DFT results

orthorhombic Hf1 O8 Ti1 Zr2 in Cmm2, +2.4% biaxial strain in the (001) plane | PBEsol | energy relative to the unstrained cell 14.49 meV/atom | mean in-plane stress, positive in tension 7.814 GPa